First-principles data

gaseous Zn(NH2)⁻, singlet, anion of: amidozinc by ωB97X-D3(BJ) => q_Hirshfeld(Zn) -0.48 e, q_Hirshfeld(NH2 ligand) -0.52 e
monoclinic ZrO2 (space group No. 14), As interstitial by DFT-HSE06 (remark: a lower state may be missing; the host's gap may be too narrow; this method missed its lab check) => ε(3+/+) − E_v 3.12 eV, E_c − ε(3+/+) 2.14 eV, ε(+/-) − E_v 4.12 eV, E_c − ε(+/-) 1.15 eV, ε(-/3-) − E_v 4.31 eV, E_c − ε(-/3-) 0.96 eV